Calculated properties

Formula, Case, Functional, Remark, Result
reduced-density amorphous InGaZnO4 (ρ = 5.24 g cm⁻³), "O atom (bonded to 2 In and 1 Ga; 2.67 Å from the defect) at an O vacancy (charge +2; the missing O was bonded to 1 Ga and 3 Zn; nearest metals Zn at 1.8 Å, Ga at 2.0 Å, Zn at 2.8 Å, Zn at 2.8 Å and In at 3.5 Å)", r²SCAN, "not checked against measurements; a learned potential made the glass; includes a lasting rearrangement of the glass; without the cell's charged background, about 0.2 eV higher per unit of positive charge; with the core hole its sign may differ", initial-state O 1s binding-energy shift (relative to its element's mean in the defect-free film) 0.30 eV; initial-state O 1s binding-energy shift (relative to the same atom without the defect) 0.18 eV
"amorphous mixed oxide of indium, gallium and zinc in the atomic proportions 10:1:1", "O atom (bonded to 4 In; 2.64 Å from the defect) at interstitial H (charge -1; as a hydroxyl; nearest metals In at 2.5 Å, In at 2.6 Å, In at 2.8 Å, In at 2.8 Å and Zn at 3.4 Å)", r²SCAN, "not checked against measurements; a learned potential made the glass; it may ionize in a larger cell; metals trap two of the electrons, and in HSE06 such forms are almost never as stable as charge +1; without the cell's charged background, about 0.2 eV higher per unit of positive charge; with the core hole its sign may differ", initial-state O 1s binding-energy shift (relative to its element's mean in the defect-free film) -0.03 eV; initial-state O 1s binding-energy shift (relative to the same atom without the defect) -0.20 eV
"amorphous mixed oxide of indium, gallium and zinc in the atomic proportions 3:1:2", "O atom (bonded to 2 In and 1 Zn; 3.76 Å from the defect) at interstitial H (charge +1; as a hydroxyl; nearest metals Zn at 2.5 Å, In at 2.5 Å, Zn at 2.7 Å, In at 2.8 Å and Ga at 3.5 Å)", r²SCAN, "not checked against measurements; a learned potential made the glass; includes a lasting rearrangement of the glass; without the cell's charged background, about 0.2 eV higher per unit of positive charge; with the core hole its sign may differ", initial-state O 1s binding-energy shift (relative to its element's mean in the defect-free film) -0.19 eV; initial-state O 1s binding-energy shift (relative to the same atom without the defect) 0.09 eV
"amorphous mixed oxide of indium, gallium and zinc in the atomic proportions 5:1:6", "O atom (bonded to 3 In and 1 Zn; 3.83 Å from the defect) at interstitial H (charge +1; as a hydroxyl; nearest metals Zn at 2.2 Å, Zn at 2.3 Å, Zn at 2.4 Å, In at 2.8 Å and In at 2.9 Å)", r²SCAN, "not checked against measurements; a learned potential made the glass; without the cell's charged background, about 0.2 eV higher per unit of positive charge; with the core hole its sign may differ", initial-state O 1s binding-energy shift (relative to its element's mean in the defect-free film) 0.05 eV; initial-state O 1s binding-energy shift (relative to the same atom without the defect) 0.15 eV
amorphous indium zinc oxide with an atomic In:Zn ratio of 1:3, "O atom (bonded to 2 In and 2 Zn; 3.54 Å from the defect) at an O vacancy (charge 0; the missing O was bonded to 2 In and 2 Zn; nearest metals Zn at 1.6 Å, Zn at 1.8 Å, In at 1.9 Å, In at 2.8 Å and Zn at 2.9 Å)", r²SCAN, not checked against measurements; a learned potential made the glass; with the core hole its sign may differ, initial-state O 1s binding-energy shift (relative to its element's mean in the defect-free film) 0.24 eV; initial-state O 1s binding-energy shift (relative to the same atom without the defect) -0.12 eV
"amorphous mixed oxide of indium, gallium and zinc in the atomic proportions 4:1:1", "O atom (bonded to 3 In and 1 Zn; 3.13 Å from the defect) at interstitial H (charge -1; as a hydroxyl; nearest metals In at 2.3 Å, Zn at 2.4 Å, In at 2.6 Å, In at 2.7 Å and In at 3.4 Å)", r²SCAN, "not checked against measurements; a learned potential made the glass; it may ionize in a larger cell; metals trap two of the electrons, and in HSE06 such forms are almost never as stable as charge +1; includes a lasting rearrangement of the glass; without the cell's charged background, about 0.2 eV higher per unit of positive charge; with the core hole its sign may differ", initial-state O 1s binding-energy shift (relative to its element's mean in the defect-free film) -0.22 eV; initial-state O 1s binding-energy shift (relative to the same atom without the defect) -0.06 eV
"amorphous mixed oxide of indium, gallium and zinc in the atomic proportions 4:2:3", "O atom (bonded to 1 In and 2 Zn; 3.79 Å from the defect) at an O vacancy (charge +2; the missing O was bonded to 1 In, 1 Ga and 1 Zn; nearest metals Zn at 2.1 Å, Ga at 2.4 Å, In at 2.5 Å, In at 3.0 Å and Zn at 3.0 Å)", r²SCAN, "not checked against measurements; a learned potential made the glass; without the cell's charged background, about 0.2 eV higher per unit of positive charge; with the core hole its sign may differ", initial-state O 1s binding-energy shift (relative to its element's mean in the defect-free film) -0.34 eV; initial-state O 1s binding-energy shift (relative to the same atom without the defect) -0.02 eV
amorphous In-Ga oxide (In:Ga = 1:1), "O atom (bonded to 1 In and 3 Ga; 3.21 Å from the defect) at an O vacancy holding one H (charge +1; as H on metal; the missing O was bonded to 1 In and 2 Ga; nearest metals Ga at 1.8 Å, Ga at 2.2 Å, In at 2.5 Å, Ga at 2.8 Å and In at 3.6 Å)", r²SCAN, "not checked against measurements; a learned potential made the glass; without the cell's charged background, about 0.2 eV higher per unit of positive charge; with the core hole its sign may differ", initial-state O 1s binding-energy shift (relative to its element's mean in the defect-free film) -0.04 eV; initial-state O 1s binding-energy shift (relative to the same atom without the defect) -0.01 eV
amorphous gallium zinc oxide with an atomic Ga:Zn ratio of 1:2, "O atom (neighbours Zn at 1.90 Å (which has 4 O), Ga at 1.97 Å (5 O), Zn at 2.02 Å (4 O), Zn at 2.24 Å (4 O)), defect-free quenched configuration #2", r²SCAN, not checked against measurements; a learned potential made the glass, initial-state O 1s binding-energy shift (relative to its element's mean in the defect-free film) 0.38 eV
"amorphous mixed oxide of indium, gallium and zinc in the atomic proportions 1:1:2", "O atom (bonded to 1 Ga and 2 Zn; 1.70 Å from the defect) at an O vacancy holding two H (charge +2; as one H on metal and a hydroxyl; the missing O was bonded to 1 In and 3 Zn; nearest metals Zn at 2.0 Å, Zn at 2.0 Å, In at 2.1 Å, Zn at 2.4 Å and Zn at 3.6 Å)", r²SCAN, "not checked against measurements; a learned potential made the glass; without the cell's charged background, about 0.2 eV higher per unit of positive charge; with the core hole its sign may differ", initial-state O 1s binding-energy shift (relative to its element's mean in the defect-free film) 0.64 eV; initial-state O 1s binding-energy shift (relative to the same atom without the defect) 0.73 eV